DFT results

Crystal  Symmetry  Method  Lowest zone-centre optic mode frequency (negative when imaginary) [cm⁻¹]
Al<sub>3</sub>O<sub>14</sub>Si<sub>2</sub>Sr<sub>3</sub>V  #150  CHGNet 0.3.0+D3(BJ) (machine-learned potential)  54.81